PBEsol predicts that LiAlSi (space group P4/nmm, #129) has a formation energy from the elements of -0.1 eV/atom.
rSCAN gives Ga2AlN3 (space group P3m1) an effective mass of electrons of 0.22 mₑ.
PBE+D3 gives hcp Mg (space group P6₃/mmc, #194) (biaxially strained by +1% in the (0001) plane) a calculated band gap of 0.0 eV. Experiment gives unstrained Mg (hex, P63/mmc) a band gap of 0 eV (a metal, no gap).
r2SCAN predicts that B2 TiRu (at a pressure of 4.5 GPa) has an electrical resistivity at 300 K of 5 μΩ·cm.